DFT (r2SCAN) run on Ta2CrFe (Fm-3m) finished: elastic shear modulus = 111 GPa, Young's modulus (Y) = 287 GPa, lateral contraction ratio ν = 0.29, density ρ = 13.7 g/cm^3, K = 232 GPa, A^U = 0.48
r²SCAN+rVV10 run on C13H11NS2 (P-1) finished: electron occupation of the 3p subshell per sulfur atom = 3.9, barycentre of the filled part of the S 3p band referenced to the valence band edge Ev = -2.81 eV
r²SCAN+rVV10 run on CsTl2ZnBr5 (I4/mcm) finished: barycentre of the filled part of the Zn 3d band referenced to the valence band edge Ev = -6.03 eV, electron occupation of the 4p subshell per bromine atom = 5.5, barycentre of the filled part of the Br 4p band referenced to the valence band edge Ev = -1.62 eV
DFT (r2SCAN) run on MgRh4Sn6 (I-42m) finished: DOS at EF with SOC = 0.24 per eV per atom
r²SCAN+rVV10 run on BaTaSe3 (P63/mmc) finished: N(EF) = 0.25 per eV per atom
DFT (r2SCAN) run on TaV3Mn4 (Pmmm) finished: imaginary dielectric function ε2 (interband only) at 3 eV = 22, imaginary dielectric function ε2 (interband only) at 5 eV = 11
r²SCAN+rVV10 run on C11H10ClNO3 (P21) finished: electron occupation of the 2p subshell per nitrogen atom = 3.8, barycentre of the filled part of the N 2p band referenced to the valence band edge Ev = -5.91 eV, electron occupation of the 3p subshell per chlorine atom = 5.1, barycentre of the filled part of the Cl 3p band referenced to the valence band edge Ev = -3.19 eV
r²SCAN+rVV10 run on Tl4RhSbCl12 (P4/mmm) finished: me* = 0.88 m_0